| Formula | Symmetry | Theory | Formation energy [eV per atom] |
|---|---|---|---|
| Ti2SrO5 | Pbam, orthorhombic | r²SCAN | -3.4 |
| Ni15Y15PbTlO56 | C2/m, monoclinic | r2SCAN+U | -2.1 |
| Ta2Ir2Sr3KO12 | P4_2/n, tetragonal | PBEsol | -2.4 |
| Mg2Cd5Sb2Te4 | C2/c | r2SCAN+rVV10 | -0.5 |
| Sr2BiSbO6 | P21/c | r²SCAN | -2.2 |
| Cs8BiTa7Si8S40 | P1 | HSEsol | -1.0 |
| ThNiO3 | Pnma, orthorhombic | r2SCAN+U | -3.0 |
| Sc7GaN7 | P4/nmm | r²SCAN | -2.0 |